Calculated properties

ωB97X-D3(BJ) predicts that gaseous Rh(dmae)⁻ (quartet, anion of: (2-dimethylaminoethoxo)rhodium) (remark: a ground state's spin is unsure) has a Rh–O distance of 2.098 Å, a Rh–N distance of 2.360 Å and a ∠N–Rh–O of 80 degrees.